{"formula": "tetragonal Bi2Ba5O2", "sg": "P4/mmm, no. 123", "case": "tin substitutional on bismuth (12-fold site), 1 of 8 replaced", "xc": "vdW-DF-C09", "remark": "doubtful", "total spin moment per cell [μ_B]": 0.000, "highest spin moment of any atom [μ_B]": 0.000}
{"formula": "sinoite (Si2N2O)", "case": "copper substitutional on silicon, 1 of 16 replaced", "xc": "r2SCAN+rVV10", "remark": "doubtful: the cell isn't fully relaxed", "total spin moment per cell [μ_B]": 3, "highest spin moment of any atom [μ_B]": 0.963}
{"formula": "orthorhombic ZrCuCsSe3", "sg": "Cmcm, no. 63", "case": "bromine substitutional on selenium (6-fold site), 1 of 18 replaced", "xc": "DD-r2SCANH", "total spin moment per cell [μ_B]": 1, "highest spin moment of any atom [μ_B]": 0.386}
{"formula": "monoclinic HfCaSiO5", "sg": "C2/c, no. 15", "case": "lutetium substitutional on calcium, 25% Lu doping", "xc": "rev-vdW-DF2", "remark": "doubtful", "total spin moment per cell [μ_B]": 0.000, "highest spin moment of any atom [μ_B]": 0.000}
{"formula": "orthorhombic TiZrMgO5", "sg": "Cmc21, no. 36", "case": "nitrogen substitutional on oxygen (site 5 of 5), 10% N doping", "xc": "PBEsol+SOC", "total spin moment per cell [μ_B]": 0.999, "highest spin moment of any atom [μ_B]": 0.528, "largest single-atom μ_orb (magnitude) [μ_B]": 0.001}
{"formula": "Zn2SiO4 phase II", "case": "rhenium substitutional on silicon, 1 of 4 replaced", "xc": "PBEsol+SOC", "total spin moment per cell [μ_B]": 1.052, "highest spin moment of any atom [μ_B]": 0.786, "largest single-atom μ_orb (magnitude) [μ_B]": 0.029}
{"formula": "orthorhombic Hf2BiNaO6", "sg": "Imm2, no. 44", "case": "neutral sodium self-interstitial, 30-atom supercell", "xc": "r²SCAN", "total spin moment per cell [μ_B]": 1}
{"formula": "rhombohedral Bi2Se3", "case": "nickel substitutional on bismuth, 1 of 14 replaced", "xc": "rVV10", "remark": "doubtful", "total spin moment per cell [μ_B]": 1.042}